Simulation summary

formula  theory  remark  bond strength (BDE, 0 K) [eV]
gas-phase dissociation Mo(NtBu)2(NH2)2 → Mo(NtBu)(NH2)2 + NtBu  B2GP-PLYP-D3(BJ)//ωB97X-D3(BJ)  not checked against measurements; a ground state's spin is unsure  5.34
gas-phase dissociation GaMe2(NEt2) → GaMe2 + NEt2  B2GP-PLYP-D3(BJ)//ωB97X-D3(BJ)  not checked against measurements  3.47